Calculated properties

B for Si in plane 2 (site 4, with 3 Ti and 3 Si as neighbours) at a contact of amorphous Ti0.50Si0.50 on Si, sample 14 by r2SCAN (unrelaxed) → impurity segregation energy from the bulk -0.71 eV, shift in the Schottky barrier for electrons 0.114 eV